Calculated properties

Compound	Method	Remark	Interlayer binding energy [meV Å⁻²]	vdW gap width [Å]	Interfacial dipole step ΔV [eV]
TiNBr on PtTe2	r²SCAN+rVV10	unreliable, as it has next to no gap	12.5	3.61	0.500
2D heterostructure SrFI/SiH	r²SCAN+rVV10	-	6.71	2.95	-0.0305
2D heterostructure Mo0.25W0.75Se2/ZrSe2	r²SCAN+rVV10	-	15.8	3.46	-0.0987
2D heterostructure HfSe2/MgPSe3	r²SCAN+rVV10	-	12.8	3.55	0.0846
2D heterostructure CdPSe3/SnS2	r²SCAN+rVV10	-	12.3	3.48	-0.0384
2D heterostructure Mo0.5W0.5S2/BiBrTe	r²SCAN+rVV10	-	14.2	3.55	0.0475
2D heterostructure SbI3/MoTe2	r²SCAN+rVV10	-	12.5	3.84	-0.00808
2D heterostructure GaSe/HgI2	r²SCAN+rVV10	-	9.31	3.62	-0.0467
2D heterostructure WSeS/GeSe	r²SCAN+rVV10	-	19.6	3.28	0.0204
2D heterostructure BiI3/phosphorene	r²SCAN+rVV10	-	12.8	3.62	-0.0525
2D heterostructure WSi2N4/MoTe2	r²SCAN+rVV10	-	18.9	3.63	-0.142
2D heterostructure MoSSe/Mo0.75W0.25Se2	r²SCAN+rVV10	-	17.5	3.55	-0.0215